DFT results

Ni3AuSn2 (P3m1, #156) by mBEEF (remark: doubtful: it includes the strain energy of another functional's geometry) → relative energy taking the P6/mmm atomic ordering with 67% unlike-species pairs as zero -23.53 meV/atom